Calculated properties

Q: What does r2SCAN give for Cu3Ti2Nb2O12 (space group #12)?
A: The volume is 10.8 Å³/atom.

Task: estimate the r²SCAN+rVV10 result for PdSe2I6 (space group #2).
Answer: volume 36.0 Å³/atom

Task: estimate the r²SCAN+rVV10 result for CsBiBeCl6 (space group #143).
Answer: volume 29.6 Å³/atom

Task: estimate the r²SCAN+U+rVV10 result for Na3MnBr6 (space group C2/c).
Answer: volume 28.3 Å³/atom

Q: What does r2SCAN give for NaCuPtO4 (space group Imma)?
A: The volume is 11.7 Å³/atom.

Q: What does r2SCAN give for BaSr2Pt (space group Cc)?
A: The volume is 45.1 Å³/atom.

Task: estimate the r²SCAN+rVV10 result for Rb3Bi3SnS8 (space group #166).
Answer: volume 29.4 Å³/atom

Task: estimate the r2SCAN result for Sc3PtZn3Si2 (space group P-62m).
Answer: volume 16.8 Å³/atom